Simulation summary

Compound, Symmetry, Method, Calculated VBM–CBM gap [eV]
Bi2 S2 Te1, #160, DD-r2SCANH, 0.92
Al1 In3 P2 Sb2, #115, CAM-B3LYP, 3.27
HfSn2PtTe8, P2/m, HSE06+D3(BJ), 0.00
LuCoGaO4, Cm, GGA-PBEsol, 0.34